First-principles data

DD-r²SCAN gives Ga-site Cd neighboring F at an interstitial site in wurtzite GaN (lowest formation energy configuration for each q) (remark: the pair may not be bound; not checked against measurements) a relaxation volume of the defect with charge -2, electron chemical potential at the VBM of 16.9 Å^3, a relaxation volume in charge state -2 with the Fermi level at the conduction band minimum of 4.9 Å^3, a sensitivity of the defect formation energy to biaxial tensile strain in the (001) plane, charge state -2, electron chemical potential at the VBM of -297 meV/%, a lowest slope of formation energy vs. tensile strain among defect orientations, uniaxial stress along [100], charge -2, Fermi level at the valence band maximum of -109 meV/% and a max. dE_f/dε over orientations (uniaxial stress ∥ [100], tensile ε > 0, q = -2, EF = E_VBM) of -96 meV/%.

rev-vdW-DF2 gives an ordered monolayer of the carboxylic acid C7H5F9O2 (R-COOH → RCOO* + ½ H2, R = 1H,1H,2H,2H-perfluorohexyl) on bare TiN(100) (3.2 molecules per nm², 2 per cell) (remark: not checked against measurements) a ΔE_rxn per molecule (vs uncoated surface + gas, negative if favourable) of -2.60 eV, an area-normalized reaction energy with respect to the uncoated substrate and the vapor (negative values favorable) of -8.3 eV/nm² and a substrate workfunction (WF) before SAM deposition of 3.19 eV.

rev-vdW-DF2 with HSE06 band edges gives Ga-site Zn in AlGa₇As₈ (No. 216) (ordered-alloy host, defect on the 24g position with 4 As neighbours (mean distance 2.46 Å), pure elements as chemical-potential references, Δμ = 0) (remark: not checked against measurements) a defect formation energy E^f for a mid-gap Fermi level of 0.28 eV and a thermodynamically stable charge state at EF = E_VBM + Eg/2 of -1 e.

r²SCAN+rVV10 gives AlN(10-10) passivated by one NH₂ on each outermost Al and one H on each outermost N, after replacing 2.2 NH₂ per nm² by Br (surface unit cell of 0.93 nm²) an average Bader charge, before surface modification, on surface Al atoms that receive 1 added Br of 2.51 e, a mean Bader charge of surface Al bonded to 1 added Br, after modification of 2.48 e, a mean d(Al–N) of intact back bonds, pre-modification, surface Al receiving 1 added Br of 1.898 Å and a mean bond distance from surface Al carrying 1 added Br to its back-bonded N neighbors, intact bonds, after modification of 1.874 Å.

r²SCAN predicts that O-site S neighboring Li at an interstitial site in beta-Ga₂O₃ (No. 12) (charge +1, on the O site with 3 Ga at 1.84 to 1.94 Å, atom: Li with 4 O at 1.77 to 2.18 Å and 3 Ga at 2.29 to 2.61 Å, part of the defect) has a QTAIM atomic charge of Li in the ground state of 0.82 e.

r²SCAN gives the recoil ejection of O from the surface of fluorinated anatase TiO2(001), with 4.7 terminal F per nm² (O knocked outward at 0° to the surface normal, starting 1.90 Å below the highest atom, 3 O-Ti bonds to the substrate, 1.28 nm² supercell at 0 K) (remark: on a coarse k-mesh that may miss the band edges) a calculated slab band gap before the recoil of 2.87 eV.

ωB97M-V//r²SCAN+rVV10 predicts that the etch reaction GaF3(s) + Hacnac(g) → GaF2(acnac)(g) + HF(g) (acnac = 4-iminopent-2-en-2-olate) of GaF₃ in its bulk form (R-3c) (remark: only r2SCAN+rVV10 has a lab check's verdict) has an overall ΔE per removed atom of 1.59 eV.

RPBE on r²SCAN geometries gives vacancy-mediated migration of La in MoC (No. 187) (Mo-site substitutional–vacancy pair, vacancy also on the Mo site) (remark: not checked against measurements; activation energies built on it missed their lab check) an activation energy for migration in three dimensions of 4.27 eV and a peak energy of the highest impurity–vacancy exchange step, measured from the most strongly bound impurity–vacancy pair of 0.57 eV.

r²SCAN+rVV10//rev-vdW-DF2 predicts that the reaction Co(iPr-amd)2(g) + 4 SiH3Cl(g) → CoSi2(s) + 2 CH3CH(CH3)NCCH2(g) + 2 SiCl2(g) + 2 CH3CN(g) + C2H4(g) + 9 H2(g) (iPr-amd: N,N'-diisopropylacetamidinate) (remark: this method missed its lab check, putting depositions too far uphill) has a ZPE-uncorrected reaction energy (electronic energies only) of 9.21 eV, a reaction Gibbs energy at 200 °C with all gaseous species at partial pressures of 1 bar of 0.41 eV, a reaction Gibbs energy at 300 °C with all gaseous species at partial pressures of 1 bar of -1.14 eV and a reaction Gibbs energy at 400 °C with all gaseous species at partial pressures of 1 bar of -2.70 eV.

r²SCAN+rVV10 gives the reaction O-H* + Si2Cl6 → O-Si(SiCl3)Cl2* + HCl (first ligand exchange; SiCl3 = trichlorosilyl) on hydroxylated wurtzite-structure ZnO(10-10) slab with 3.0 on-top OH, 3.0 bridging OH and 3.0 H₂O per nm² (surface cell area 1.34 nm²) (remark: a more strongly bound state lies off this path) a ZPE correction to the activation barrier, relative to the adsorbed state of -0.01 eV.

GGA-PBEsol predicts that the P_Mo substitutional defect at the metastable tetragonal MoSi₂(110)∥α-quartz SiO₂(0001) coincidence interface with O-terminated quartz (1 solute per 1.59 nm², 9:7 surface unit cell match, twist angle 19°, SiO₂ strain 4.4% and 4%) (remark: the same calculation in r2SCAN missed its lab check; an idealized interface, with no sites tried inside the SiO2; the partner has distorted; the clean interface may be only metastable; the conductor would break within itself first; the fracture surfaces are metastable; the bare oxygen-rich face may have a lower form) has a Rice-Wang change in work of separation per solute atom, solute on the MoSi₂ fracture surface (negative if embrittling) of -0.17 eV.

RPBE//rev-vdW-DF2 predicts that the reaction (CH3)2NNH2* → N(CH3)2* + NH2* on Ir(111) precovered with 2.5 Me-amd per nm² (1.61 nm² cell, Me-amd: N,N'-dimethylacetamidinate) (remark: the clean surface's cell may differ in width) has a ΔEa,app (covered − clean), with gas-phase reference states of 1.46 eV.

r²SCAN predicts that CoSi (No. 198) (B20 structure, shear plane (001), shear direction [100], other stress components held at zero) has a strain along the plane normal under 1.4% shear of 0.0 %, a strain along the plane normal under 3.5% shear of 0.1 %, a strain along the plane normal under 7% shear of 0.2 %, a strain along the plane normal under 10.5% shear of 0.5 %, a strain along the plane normal under 14% shear of 0.9 % and a strain along the plane normal under 17.5% shear of 1.3 %.

r²SCAN+rVV10 gives perovskite-type BaTiO₃ co-doped on the Ti sublattice with 1 Zn and 2 Nb per 8 formula units (energetically most favorable arrangement found, stress-free monoclinic cell (Cm)) (remark: not checked against measurements) an effective CN of Zn atoms of 6, a maximum displacement of zinc atoms from their ideal sites of 0.04 Å, an average length of the bonds to niobium of 1.985 Å, a shortest Nb–X bond (X = any bonded atom) of 1.926 Å, an effective CN of Nb atoms of 5.7 and a maximum displacement of niobium atoms from their ideal sites of 0.10 Å.

r²SCAN+rVV10 gives the short-circuited Ru/wz-Al₀.₆₇Sc₀.₃₃N/Ru heterostructure with all layers (0001)-oriented (8 cation planes thick, ordered alloy with zigzag chains of the rarer cation, hcp Ru strained to fit the film, abrupt single-domain model, with 1/3 N added for each outermost cation at its top interface) (remark: not checked against measurements; such voltages were far off in lab checks, mostly with the wrong sign) a built-in bias from the top-minus-bottom electron barrier difference at zero electric displacement of 0.39 V.

rev-vdW-DF2//r²SCAN+rVV10 gives the clean GaAs(110) surface after uptake of 17.7 H atoms/nm² (surface unit cell of 1.35 nm²) (remark: a rebuilt layer, which a real surface needn't reach; r2SCAN+rVV10 missed its lab check on level shifts) a shift of the vacuum level from the unmodified surface, relative to the potential deep in the slab of -0.65 eV.

RPBE//r²SCAN+rVV10 gives the reaction HF(g) → HF(surface, split or whole) on restructured amorphous Al₂O₃ surface bearing OH groups following uptake of 3.6 HF per nm² (surface unit cell of 1.11 nm²) (remark: not checked against measurements; a rebuilt layer, which a real surface needn't reach; one patch of a glass that a learned potential made) a mean energy of reaction for raising the coverage from 1.8 per nm² to this value of -0.97 eV.

r²SCAN molecular dynamics gives the recoil ejection of O from the surface of bare bixbyite Y2O3(111) (single trajectory, 12.43 eV given to the O on top of the slab (3 O-Y bonds to the surface), directed 25° off the outward normal along a random unobstructed azimuth, 1.94 nm² lateral cell, 0 K) a restoring force on O at 5.22 fs of 3.51 eV/Å, a restoring force on O at 10.07 fs of 4.62 eV/Å, a restoring force on O at 15.52 fs of 3.99 eV/Å, a restoring force on O at 22.82 fs of 2.31 eV/Å, a restoring force on O at 30.88 fs of 1.35 eV/Å and a restoring force on O at 40.75 fs of 0.99 eV/Å.

r²SCAN molecular dynamics predicts that the recoil ejection of Br from the surface of (110) surface of aluminum, initially bare, with 1.1 bromine atoms added per square nanometer (kick along the outward normal to the Br atom, which has 1 Br-Al bond to the surface and is outermost, 0.90 nm² cell at 0 K, one trajectory after a recoil of 3.392 eV, the departing fragment being the kicked atoms with any ligands that hung on them, less any that have broken away) has a highest inward force on the departing fragment of 1.97 eV/Å and a fragment rise at F_max of 1.76 Å.

PBE0-D3(BJ) on r²SCAN+rVV10 geometries gives the reaction Si-CH3 + HBr → Si-Br + CH4 of one molecule with one Si-CH3 bond in organosilicate glass (SiCOH) with one methyl group to each Si (modelled as Si22C22O33H66) (at one 1.84 Å bond picked as typical, with the attacked Si bonded to O at 1.63, O at 1.63, O at 1.63 and C at 1.84 Å, and the leaving C to 3 H and 1 Si at angles of 111°, 111° and 111° to the bond) (remark: barely checked against measurements; the glass is a bond-switching model; probably about 0.2 eV too low, to judge by coupled cluster on molecules) a transition-state energy relative to the gas-phase molecule and pristine glass of 1.61 eV and a transition-state energy above the molecule's lowest state beside the bond of 1.76 eV.

r²SCAN gives an In atom (bonded to 5 O; 3.38 Å from the defect) at interstitial H (charge -1; as H on metal; nearest metals Zn at 1.7 Å, In at 1.9 Å, In at 2.7 Å, In at 3.3 Å and Ga at 3.3 Å) in amorphous 5:1:3 indium-gallium-zinc oxide (remark: not checked against measurements; a learned potential made the glass; usually not the lowest form at this charge; without the cell's charged background, about 0.2 eV higher per unit of positive charge; with the core hole its sign may differ) an In 1s XPS binding energy shift (initial-state approximation) referenced to the mean of all In sites in the defect-free film of -0.08 eV and an initial-state contribution to the In 1s binding energy shift, referenced to the same atom with no defect present of -0.10 eV.

rev-vdW-DF2 gives 4-layer MoS₂ with AbA CaC AbA BaB stacking (stacking written from the bottom layer up, anion sites capitalized) (remark: not checked against measurements; this method probably binds layers somewhat too strongly) a binding energy per pair of adjacent layers of 22.69 meV/Å^2.

r²SCAN+rVV10 gives one He atom in amorphous phase of GeSe (at the bottleneck of one simulation cell, centered 2.5 Å from the nearest atom of the unperturbed glass, shortest guest–host contact He···Se 2.78 Å) (remark: not checked against measurements; a learned potential made the glass) a gas permeation barrier, taken as the maximum insertion energy along the easiest path through the glass with respect to the free gas of 0.30 eV, an energy barrier for diffusion along the easiest path through the glass (highest point minus lowest-energy site) of 0.32 eV and a ZPE correction to the permeation barrier of 0.04 eV.

r²SCAN gives Mo segregant at the N-terminated Cu(111)/TiN(111) coincidence interface (1 solute per 0.66 nm², 4:3 surface unit cell match, twist angle 30°, TiN strain -2.4% and -2.4%) (remark: this method missed its lab check; an idealized interface, with no sites tried inside the TiN; the two sides sheared, so it depends on the coverage) an effect of solute on work of separation, per solute atom, Rice-Wang (positive = cohesion-enhancing, negative = embrittling), Cu-side fracture surface carrying the solute of 1.65 eV and a change in work of separation per unit area (solute on the Cu fracture surface) of 0.40 J/m².

r²SCAN on HSE06 geometries predicts that a vacancy of Ga next to interstitial H in zinc-blende GaP (F-43m) (charge 0, spin 1, about C3v symmetry, nucleus: Ga with 4 P at 2.36 to 2.38 Å, 2.36 Å from the atom with the most spin, mean of 6 alike) has a spin density integrated over the atom's Voronoi cell of 0.015 electrons.

r²SCAN predicts that [1-100](11-26) STGB of hcp Hf (remark: not checked against measurements; a lower structure may exist) has a work of separation from the relaxed surface energies of the pristine crystal of 3.47 J/m².

LAK on r²SCAN geometries predicts that an O atom (bonded to 4 In at 2.13 to 2.31 Å) in amorphous 3:1:1 indium-gallium-zinc oxide (melt-quench model no. 8, without defects) (remark: such values missed their lab check; a learned potential made the glass) has a ¹⁷O QCC (C_Q) of -2.76 MHz.

optB86b-vdW on r²SCAN geometries predicts that N-site Fe in Ta₄N₅ (No. 87) (most stable of the symmetry-inequivalent sites) (remark: not checked against measurements) has a Fe impurity formation energy, referenced to bulk Fe and N₂ of 3.38 eV.

r²SCAN gives an O atom (neighbours In at 2.07 Å (which has 5 O), In at 2.15 Å (6 O), In at 2.33 Å (7 O), In at 2.38 Å (7 O); 3.71 Å from the defect) at an O vacancy holding one H (charge 0; as H on metal; the missing O was bonded to 2 In and 2 Ga; nearest metals In at 1.8 Å, Ga at 2.1 Å, In at 2.5 Å, Ga at 2.9 Å and In at 3.0 Å) in amorphous ternary oxide containing indium and gallium in a mole ratio of 2 to 1 (remark: a learned potential made the glass; it may ionize in a larger cell; this form is never the stable one in HSE06) a s-projected atomic spin population (PAW sphere) of 0.003 electrons and an α minus β p-electron population in the atom's PAW sphere of 0.045 electrons.

optB88-vdW//rev-vdW-DF2 gives Al(N(CH₃)₂)F₂(ad) dissociation to Al(N(CH₃)₂)F(ad) + F(ad) over Ni₂Al₃(10-11) (Al termination) (remark: this method puts whole depositions too far uphill) a ΔrE for separately adsorbed species of 0.41 eV.

r²SCAN+rVV10 predicts that Pca2₁ Hf₀.₅Zr₀.₅O₂ with 12.5% Y on cation sites, compensated by vacancies on 3.12% of O sites (Hf₁₄Zr₁₄Y₄O₆₂ SQS supercell, one configuration, matched to the polar phase's (111) plane at +2% biaxial strain, own lowest-energy orientation) (remark: not checked against measurements; the best-oriented polar phase is strongly distorted) has a min(apc, bpc, cpc) of 5.124 Å, an intermediate pseudocubic lattice constant of 5.151 Å and a long-axis lattice parameter of the pseudocubic cell of 5.278 Å.

HISS predicts that a threefold-coordinated Ge with two Si and one Ge neighbours and an unpaired dangling bond, near SiO₂ on relaxed Si₀.₅Ge₀.₅(001) (0.9 Å into the Si0.5Ge0.5 from interface 1, total charge 0, reaction: Ge-H → bare Ge + H in a nearby bond) (remark: one path at one site in one model; the same calculation in HSE06 missed its lab check) has an activation barrier in the forward direction of 2.47 eV.